Simulation summary

r2SCAN+U gives a substitutionally disordered alloy of Sr2V0.75Cr0.25O4 [I4/mmm, tetragonal] a formation energy of -2.98 eV/atom.
HSE06 hybrid DFT gives a Mo_V center in V2Sr2O7 [C2/m, monoclinic] a transition level above valence band (+1/0) of 3.84 eV and a transition level below conduction band (+1/0) of 1.05 eV.